Computed values

crystal & symmetry & case & method & result \\
\hline
tetragonal intermetallic YPdBi$_2$ (1 0 1) surface & P4/nmm & thickness t = 8.2 Å & r2SCAN & γ$_{surf}$ 0.7 J/m^2 \\
monoclinic BaAgSbSe$_3$ (1 1 0) surface & P2$_1$/m & thickness t = 11.3 Å & HISS+SOC & ionization potential (IP) 4.8 eV \\